PET-MAD-S 1.6 (machine-learned potential) run on rhombohedral Hf₃NbMo₂N₆ (space group R3, No. 146), neutral N vacancy defect (Vac_N) (site 1 of 2), 48-atom cell, chemical potentials of the pure elements finished: defect formation energy = 3.7 eV
OFR2 run on monoclinic Hf₄Nb₂Al₃C₃ (space group C2/c, No. 15), neutral C vacancy defect (Vac_C) (site 2 of 2), 24-atom cell, chemical potentials of the pure elements (remark: doubtful: it includes the strain energy of another functional's geometry) finished: defect formation energy = 3.5 eV
r²SCAN run on InCrS₃, neutral Cr-on-In antisite (Cr_In) in a sheet, 20-atom cell, chemical potentials of the pure elements finished: defect formation energy = -0.4 eV
LDA run on monoclinic LaY₃Ni₈ (space group Cm, No. 8), neutral Ni vacancy defect (Vac_Ni) (site 3 of 4), 36-atom cell, chemical potentials of the pure elements (remark: doubtful: it includes the strain energy of another functional's geometry) finished: defect formation energy = 2.0 eV
MACE-MPA-0 (machine-learned potential) run on Ti4SnC2Se (space group P-6m2), neutral Se-on-Ti antisite (site 1 of 2), 32-atom cell, from the pure elements finished: defect formation energy = 5.1 eV
r2SCAN+SOC run on tetragonal CaLa₂In₉ (space group P4/mmm, No. 123), neutral La vacancy defect (Vac_La), 24-atom cell, chemical potentials of the pure elements (remark: doubtful: it includes the strain energy of another functional's geometry) finished: defect formation energy = 3.1 eV
r2SCAN+SOC run on La2Rh3Al (space group R-3m), neutral La vacancy, 24-atom cell, from the pure elements finished: defect formation energy = 2.0 eV
HSE run on orthorhombic CsGaH₄ (space group Pnma, No. 62), neutral native Cs interstitial (Csᵢ), 48-atom cell, chemical potentials of the pure elements (remark: doubtful: it includes the strain energy of another functional's geometry) finished: defect formation energy = 2.1 eV
r²SCAN run on trigonal W₃MoSeTe₇ (space group P3m1, No. 156), neutral W vacancy defect (Vac_W) (site 2 of 3), 36-atom cell, chemical potentials of the pure elements (remark: doubtful: it includes the strain energy of another functional's geometry) finished: defect formation energy = 3.1 eV
HSE run on orthorhombic YSc₂RhAl₃Si₂ (space group Amm2, No. 38), neutral Al-on-Y antisite (Al_Y), 36-atom cell, chemical potentials of the pure elements (remark: doubtful: it includes the strain energy of another functional's geometry) finished: defect formation energy = 2.5 eV
r²SCAN run on Ag7Sn (space group Fm-3m), neutral C interstitial, 32-atom cell, Ag-rich finished: defect formation energy = 3.9 eV
PET-MAD-S 1.6 (machine-learned potential) run on Ag6InSb (space group Pmm2), neutral Ag vacancy (site 2 of 4), 32-atom cell, from the pure elements finished: defect formation energy = 0.4 eV
GGA-PBEsol run on tetragonal Ba₂Au₅As₃ (space group P-4m2, No. 115), neutral Kr interstitial (Krᵢ), 30-atom cell, chemical potentials of the pure elements (remark: doubtful: it relaxed to a cell whose proportions differ from the given one's by over 8%) finished: defect formation energy = 3.4 eV
GGA-PBEsol run on Ti4C3N (space group Pm-3m), neutral C-on-N antisite, 32-atom cell, from the pure elements finished: defect formation energy = 2.2 eV
HSE run on trigonal Y₃PdNiCuAl₃ (space group P3, No. 143), neutral Ni-on-Al antisite (Ni_Al), 27-atom cell, chemical potentials of the pure elements (remark: doubtful: it includes the strain energy of another functional's geometry) finished: defect formation energy = 1.1 eV
HSE06+D3(BJ) run on trigonal TiPt₃Se₈ (space group P-3m1, No. 164), neutral F interstitial (Fᵢ), 36-atom cell, chemical potentials of the pure elements (remark: doubtful: it includes the strain energy of another functional's geometry) finished: defect formation energy = -1.8 eV